Simulation summary

According to ωB97X-D3(BJ), the transition state of the gas-phase silylation MoO2Br2 + Si2Cl6 → MoO2(SiCl3)Br + SiBrCl3 (singlet path) has a Mo···Br separation in the bond undergoing cleavage of 2.64 Å, a MBO of the breaking Mo–Br bond of 0.62, an interatomic distance of the Si–Si bond undergoing cleavage of 2.64 Å, a Mayer bond order of the breaking Si-Si bond of 0.54, a r(Mo–Si) for the bond being formed of 2.84 Å and a Mayer bond order of the forming Mo-Si bond of 0.35.
At the ωB97X-D3(BJ) level, MoO<sub>2</sub>Br<sub>2</sub> + SiHCl → MoO<sub>2</sub>(SiHBrCl)Br (insertion, gas phase) shows a reacting Mo-Br bond length in reactant 1 of 2.38 Å, a Mayer bond order in reactant 1 of the Mo–Br bond involved in the reaction of 1.03 and a Hirshfeld charge of Mo in the first reactant of 0.83 e.
At the ωB97X-D3(BJ) level, the gas-phase ligand exchange MoO2(C2H5)Br + Zn(C2H5)2 → MoO2(C2H5)2 + Zn(C2H5)Br shows a reacting Mo-Br bond length in reactant 1 of 2.40 Å, a Mayer bond order in reactant 1 of the Mo–Br bond involved in the reaction of 1.00, a Hirshfeld charge of Mo in the first reactant of 0.85 e, an internuclear distance of the reacting Zn–C bond in the second reactant of 1.96 Å, a MBO of the reacting Zn–C bond in reactant 2 of 0.97 and a q(Zn) (Hirshfeld, second reactant) of 0.48 e.